DFT results

DFT-LDA run on tetragonal (P42/nmc) ZrO2 with Ho on 6.25% of the cation sites and compensating vacancies on 1.56% of the O sites, stress-free, one quasi-random Zr30Ho2O63 cell (remark: the same calculation in r2SCAN+rVV10 missed its lab check) finished: mean static permittivity (at fixed strain) = 35.8, lowest principal static permittivity (at fixed strain) = 23.4, middle principal static permittivity (at fixed strain) = 40.4, highest principal static permittivity (at fixed strain) = 43.6
r2SCAN+rVV10 with PBEsol's Born charges and ε∞ run on rutile-phase TiO2 in which, per 16 formula units, Sb occupies 4 of the Ti sites and 1 Ti site is left empty, lowest-energy arrangement found, stress-free, space group C2/m, axes of the ideal rutile cell with a ≤ b, single domain at 0 K, clamped strain (remark: this method missed its lab check; the rutile cell can't hold a distortion that may lower it; functionals disagree over twofold along one direction; undoped rutile TiO2 comes out much too soft) finished: mean static permittivity = 81.6, static permittivity along a = 89.1, static permittivity along b = 95.3, static permittivity along c = 60.4
HSE06 hybrid DFT run on monoclinic (P21/c) Hf0.5Zr0.5O2 with Sc on 12.5% of the cation sites and W on 6.25% of the cation sites, stress-free, one quasi-random Hf13Zr13Sc4W2O64 cell finished: mean static permittivity (at fixed strain) = 19.2, lowest principal static permittivity (at fixed strain) = 15.7, middle principal static permittivity (at fixed strain) = 19.8, highest principal static permittivity (at fixed strain) = 22.1
r2SCAN+rVV10 with PBEsol's Born charges and ε∞ run on anatase TiO2 co-doped with 1 La and 1 V on Ti sites per 16 formula units, stress-free P1 cell, most stable atomic arrangement found, axes from the ideal anatase lattice (a ≤ b), evaluated for a single domain at 0 K with strain clamped (remark: this method missed its lab check; the cell is polar, so this may be a frozen ferroelectric's response) finished: mean static permittivity = 43.2, static permittivity along a = 54.6, static permittivity along b = 43.9, static permittivity along c = 30.9
HSE06 hybrid DFT run on yttrium–cerium co-doped tetragonal HfO2 (P42/nmc), on 6.25% and 3.12% of cation sites respectively, with 1.56% of O sites vacant as compensation, unstressed, disorder represented by a single Hf29Y2CeO63 quasirandom cell (remark: the same calculation in r2SCAN+rVV10 missed its lab check; the tetragonal cell is distorted, and is tetragonal only on average; linear only in small fields) finished: mean static permittivity (at fixed strain) = 27.0, lowest principal static permittivity (at fixed strain) = 20.7, middle principal static permittivity (at fixed strain) = 28.0, highest principal static permittivity (at fixed strain) = 32.4
r2SCAN+rVV10 run on cation–anion codoped Pca2₁ ZrO2 (Al on 3.12% of cation sites, H on 1.56% of anion sites), unstressed, disorder represented by a single Zr31AlO63H quasirandom cell finished: mean static permittivity (at fixed strain) = 25.0, static permittivity along the long axis a (at fixed strain) = 21.0, static permittivity along b (at fixed strain) = 26.7, static permittivity along the polar axis c (at fixed strain) = 27.1
DFT-LDA run on P21/c monoclinic phase of HfO2 with Mg dopants on 3.12% of cation sites and Nb co-dopants on 6.25%, unstressed, disorder represented by a single Hf29Nb2MgO64 quasirandom cell finished: mean static permittivity (at fixed strain) = 18.3, lowest principal static permittivity (at fixed strain) = 14.8, middle principal static permittivity (at fixed strain) = 19.1, highest principal static permittivity (at fixed strain) = 21.1
GGA-PBEsol run on monoclinic Hf0.5Zr0.5O2 of space group P21/c doped with Sc at a 6.25% cation-site fraction and H at a 3.12% anion-site fraction, unstressed, disorder represented by a single Hf15Zr15Sc2O62H2 quasirandom cell finished: mean static permittivity (at fixed strain) = 18.8, lowest principal static permittivity (at fixed strain) = 15.8, middle principal static permittivity (at fixed strain) = 19.6, highest principal static permittivity (at fixed strain) = 21.1
DFT-LDA run on HfO2 (polar orthorhombic, No. 29) doped with Ca and Ta on 3.12% and 6.25% of the cation sites respectively, unstressed, disorder represented by a single Hf29Ta2CaO64 quasirandom cell finished: mean static permittivity (at fixed strain) = 21.6, static permittivity along the long axis a (at fixed strain) = 19.5, static permittivity along b (at fixed strain) = 24.1, static permittivity along the polar axis c (at fixed strain) = 21.2
GGA-PBEsol run on monoclinic ZrO2 of space group P21/c doped with La at a 6.25% cation-site fraction and Cl at a 3.12% anion-site fraction, unstressed, disorder represented by a single Zr30La2O62Cl2 quasirandom cell finished: mean static permittivity (at fixed strain) = 22.0, lowest principal static permittivity (at fixed strain) = 18.4, middle principal static permittivity (at fixed strain) = 23.1, highest principal static permittivity (at fixed strain) = 24.4
r2SCAN meta-GGA run on ZrO2 (polar orthorhombic, No. 29) doped with Zn and W on 6.25% and 6.25% of the cation sites respectively, unstressed, disorder represented by a single Zr28Zn2W2O64 quasirandom cell finished: mean static permittivity (at fixed strain) = 28.5, static permittivity along the long axis a (at fixed strain) = 22.6, static permittivity along b (at fixed strain) = 30.8, static permittivity along the polar axis c (at fixed strain) = 32.0
GGA-PBEsol run on P21/c monoclinic phase of ZrO2 with Ba dopants on 6.25% of cation sites and Ta co-dopants on 12.5%, unstressed, disorder represented by a single Zr26Ta4Ba2O64 quasirandom cell finished: mean static permittivity (at fixed strain) = 24.0, lowest principal static permittivity (at fixed strain) = 18.7, middle principal static permittivity (at fixed strain) = 25.6, highest principal static permittivity (at fixed strain) = 27.8